Calculated properties

We ran r2SCAN+rVV10 on delafossite CuYO2 (space group R-3m) and found that its dn_avg/dP is 3.68 10⁻³ per GPa, its maximum stress-optic coefficient is 18.79 per TPa, its max. AOFM for longitudinal acoustic waves is 3.33 10⁻¹⁵ s³/kg and its largest Brillouin scattering figure of merit n⁷p²/ρv is 269 10⁻⁹ m² s/kg.
We ran r2SCAN+rVV10 on KNaAl2Te4 (space group P4/mcc) and found that its dn_avg/dP is 47.03 10⁻³ per GPa, its maximum stress-optic coefficient is 30.3 per TPa, its max. AOFM for longitudinal acoustic waves is 72.16 10⁻¹⁵ s³/kg and its largest Brillouin scattering figure of merit n⁷p²/ρv is 1633 10⁻⁹ m² s/kg.
When Al5Nd3O12 garnet is calculated with r2SCAN meta-GGA, the dn_avg/dP is 0.07 10⁻³ per GPa, the maximum stress-optic coefficient is 1.80 per TPa, the max. AOFM for longitudinal acoustic waves is 0.08 10⁻¹⁵ s³/kg and the largest Brillouin scattering figure of merit n⁷p²/ρv is 6.2 10⁻⁹ m² s/kg.